Within DFT (r2SCAN), a Ga vacancy with added 3 H near the interface of amorphous Al2O3 on amorphous InGaZnO4 (2.2 Å into the amorphous InGaZnO4 from interface 1) (remark: one site in one model; the passivant doesn't stay bonded at the defect; the defect moves or rebonds away from this site; its depth differs with its charge; this method missed its lab check) is found to have an O-H bond distance, charge state 0 of 0.971 Å, an O-H stretch harmonic vibrational frequency in the 0 charge state of 3651 1/cm, an anharmonically corrected O-H stretching frequency, q = 0 of 3465 1/cm, a harmonic O-D stretch wavenumber at charge state 0 of 2658 1/cm and an anharmonically corrected O-D stretch wavenumber for charge state 0 of 2558 1/cm. Within DFT (r2SCAN), a Ge dangling bond (backed by three Ge) with added OH near the HfO2/Ge(001) interface (0.6 Å inside the Ge from interface 2, where its bottom (001) surface meets HfO2) (remark: one site in one model; the passivant also bonds to other atoms; its depth differs with its charge; this method missed its lab check) is found to have an O-H bond distance, charge state 0 of 0.977 Å, an O-H stretch harmonic vibrational frequency in the 0 charge state of 3544 1/cm, an anharmonically corrected O-H stretching frequency, q = 0 of 3337 1/cm, a harmonic O-D stretch wavenumber at charge state 0 of 2580 1/cm and an anharmonically corrected O-D stretch wavenumber for charge state 0 of 2470 1/cm.